Computed values

## orthorhombic Ag₄SrBaGe₂Si₂ in Amm2, (001) plane strained biaxially by +3%
DFT-HSE06 results
remark: doubtful
E_strained − E_unstrained: 11.89 meV/atom

## orthorhombic TaSi in Pnma, uniaxial strain ε = +0.5% along [001]
SevenNet-0 (machine-learned potential) results
E_strained − E_unstrained: 0.214 meV/atom
axial stress under uniaxial loading (tensile positive): 0.887 GPa